Compound, Case, Theory, Shortest non-bonded adsorbate P to surface As distance [angstrom], Maximum adsorption-induced P–H bond length change [angstrom]
"PH3 adsorbed on GaAs(100)-(2×2), ending in As dimers with one H each", "coverage 0.78 per nm², intact", r2SCAN+rVV10, 3.54, -0.001